dreyerite (bismuth vanadate), (100) surface plane, 7.3 Å slab; PBEsol; electron affinity χ 4.4 eV
Ti-Ni-Al compound Ti6Ni7Al16 (space group Fm-3m, #225), Cd on the Al site (12-fold site), substitution level 1/16; BEEF-vdW; DOS within ~0.4 eV of E_F 0.466 states/eV per atom
Co2SSb2Te (space group P21, #4); OFR2 (remark: doubtful: the average over energy may be far from the value at the Fermi level itself, and can even change the other way); DOS within ~0.4 eV of E_F 0.293 states/eV per atom
Ru-Ni-Cu compound RuNi3Cu2 (space group P3m1, #156), (11-20) surface plane, 5.1 Å slab; r2SCAN; net magnetization 0.6 Bohr magnetons per atom
V-W-Mo compound V3WMo4 (space group P4/mmm, #123), neutral vacant vanadium site (site 2 of 3), supercell size: 32 atoms; r²SCAN+SOC; DOS within ~0.4 eV of E_F 0.725 states/eV per atom
La2Rh4AgSb3 (space group P-4m2), Y substituting for La, 1 in 8; HSE06; DOS within ~0.4 eV of E_F 0.404 states/eV per atom
Y-Cu-In compound Y4CuIn (space group P21/m, #11), (001) surface plane, 8.4 Å slab; N12; workfunction 3.4 eV
La2TiIr4Ge3 (lanthanum titanium iridium germanide) (space group C222, #21), Mn on the Ir site (site 1 of 3), substitution level 1/12; TM (remark: doubtful: it includes the strain energy of another functional's geometry); energy of substitution 1.0 eV
Th-Bi compound ThBi (space group Imma, #74), Ge on the Bi site (next to 4 Bi and 8 Th), substitution level 1/16; r2SCAN; a 6.940 Å; cell length b 10.60 Å; lattice parameter c 6.629 Å; average of the 12 shortest interatomic distances from the doping site 3.426 Å; relative change in volume per atom -1.078 %
K2Ca2AsP (space group P4mm); MACE-MPA-0 (machine-learned potential); cell volume per atom 32 Å3/atom
SnGe5 (tin germanide) (space group P21/m, #11), (010) surface plane, hydrogen-terminated film, 6.2 Å thick; vdW-DF-cx; computed smallest direct gap 1.586 eV
Ti6InGaO2 (space group Amm2); r2SCAN; formation enthalpy -1.4 eV atom⁻¹
RuO2 (space group P42/mnm), Cd substituting for Ru, 12.5% Cd; HSE06 (remark: doubtful: the average over energy may be far from the value at the Fermi level itself, and can even change the other way); DOS within ~0.4 eV of E_F 0.296 states/eV per atom
CaRuB (space group P4/nmm), (101) surface, 10.6 Å film; r²SCAN+SOC; workfunction 3.9 eV
Zr-Pd-Ga compound Zr2PdGa (space group P4/mmm, #123); OFR2; DOS within ~0.2 eV of E_F 0.712 states/eV per atom
Hf-Ga compound Hf5Ga (space group Cmmm, #65), (010) surface plane, 13.1 Å slab; r2SCAN; DOS within ~0.2 eV of E_F 1.390 states/eV per atom
Ag-In-Sn compound AgIn2Sn2 (space group I4mm, #107); HISS; computed electronic band gap 0.0 eV
LaScPd2Ga2 (space group P-3m1), (10-10) surface, 15.4 Å film; HSE06; workfunction 4.2 eV
Ag-Sn compound Ag8Sn3 (space group C2/m, #12), (100) surface plane, 9.1 Å slab; HISS; computed electronic band gap 0.0 eV
RuNi3Si4 (ruthenium nickel silicide) (space group R3, #146), neutral interstitial O atom, supercell size: 32 atoms; r2SCAN; DOS within ~0.4 eV of E_F 0.248 states/eV per atom
Al2Ga6NP7 (space group Pm, #6), neutral vacant P site (site 5 of 7), 32-atom simulation cell, with respect to the elemental phases; PBEsol; E_f 3.0 eV
MgCd2HgTe4 (magnesium cadmium mercury telluride) (space group Pm, #6); LAK; computed widest gap in the density of states around E_F 0.978 eV; computed ε(lowest unoccupied) − ε(highest occupied) 0.978 eV
Ge9Si2Sn (space group Cm, #8), Ga on the Ge site (site 4 of 9), substitution level 1/27; PET-MAD-S 1.6 (machine-learned potential); energy of substitution -0.2 eV
Rh16Al15Sb (rhodium aluminum antimonide) (space group Fm-3m, #225); vdW-DF3-opt1; DOS within ~0.4 eV of E_F 0.480 states/eV per atom